Calculated properties

Task: estimate the GGA-PBEsol result for RuAl (CsCl structure) Σ3 (112)[1-10] STGB containing interstitial C (solute coverage 1.15 atoms/nm²) (remark: not checked against measurements).
Answer: most-stable-site segregation energy, bulk RuAl same-site reference, negative when bound -1.39 eV